Computed values

Formula & Space group & Theory & Remark & Result \\
\hline
Y2ScAlS6 & R3 & r2SCAN+D3(BJ) & - & orientationally averaged effective hole mass (harmonic average) 0.548 m0 \\
CsLuTeSe & R3m & r²SCAN & doubtful & orientationally averaged effective hole mass (harmonic average) 0.432 m0 \\
hexagonal ordered Cs$_{0.5}$Rb$_{0.5}$ScO$_2$ & P-6m2 & N12 & - & orientationally averaged effective hole mass (harmonic average) 1.534 m0 \\
tetragonal La$_3$O$_4$Br & P4/mmm & r²SCAN & doubtful & orientationally averaged effective hole mass (harmonic average) 1.912 m0 \\
trigonal LaYCu$_2$Se$_4$ & P-3m1 & r²SCAN & - & orientationally averaged effective hole mass (harmonic average) 0.634 m0 \\
tetragonal SrSnN$_2$ & I-42d & SOGGA & - & orientationally averaged effective hole mass (harmonic average) 0.558 m0 \\
rhombohedral PtNi$_3$O$_6$ & R3 & r2SCAN+rVV10 & - & orientationally averaged effective hole mass (harmonic average) 1.901 m0; maximum site-projected spin moment 1.602 μ_B \\
tetragonal BaTaNO$_2$ & P4mm & mBJ & doubtful & orientationally averaged effective hole mass (harmonic average) 1.404 m0 \\
Pb4SSeTe2 & P3m1 & r²SCAN & - & orientationally averaged effective hole mass (harmonic average) 0.399 m0 \\
trigonal ordered LiBa$_{0.5}$Sr$_{0.5}$P & P-3m1 & PBEsol & - & orientationally averaged effective hole mass (harmonic average) 0.233 m0; G$_H$ 34.29 GPa; Hill-averaged Young's modulus 82.12 GPa; elastic stiffness coefficient c$_{11}$ 98.05 GPa; elastic stiffness coefficient c$_{12}$ 19.70 GPa \\
triclinic BeZnSn$_2$P$_2$As$_2$ & P1 & r2SCAN+SOC & - & orientationally averaged effective hole mass (harmonic average) 0.177 m0 \\
SrLu2Se4 & Fd-3m & PBEsol & doubtful & orientationally averaged effective hole mass (harmonic average) 0.884 m0 \\